## regular Si-Si bond near the SiO₂/relaxed Si₀.₂₅Ge₀.₇₅(001) interface, 0.4 Å into the Si0.25Ge0.75 from interface 1, at a site bonded to 1 Ge + 1 O + 2 Si, Fermi level at the VBM of Si0.25Ge0.75
HSE06 results
remark: one site in one model; not checked against measurements
formation energy from the neutral site as built (charge 0): 0.00 eV

## regular germanium-germanium bond close to the Ge(001)/nitrided GeO₂ interface, 0.1 Å into the amorphous GeO2 from interface 2, at a site bonded to 3 Ge + 1 O, Fermi level at the VBM of Ge
HSE06 results
remark: one site in one model; not converged with the cell's size; not checked against measurements
formation energy from the neutral site as built (charge -1): 2.02 eV

## regular Ge-Si bond near the interface of SiO₂ on Ge(001), 0.2 Å into the amorphous SiO2 from interface 2, at a site bonded to 2 Ge + 1 O + 1 Si, Fermi level at the VBM of Ge
HSE06 results
remark: one site in one model; includes a wider rearrangement of the stack; the defect moves or rebonds away from this site; not converged with the cell's size; not checked against measurements
formation energy from the neutral site as built (charge +2): 0.33 eV

## regular Zn atom (as a self-trapping site) near the interface of amorphous Al2O3 on amorphous InGaZn4O7, 0.4 Å into the amorphous InGaZn4O7 from interface 2, at a site bonded to 4 O, Fermi level at the VBM of amorphous InGaZn4O7
HISS results
remark: one site in one model; not checked against measurements
formation energy from the neutral site as built (charge 0): 0.00 eV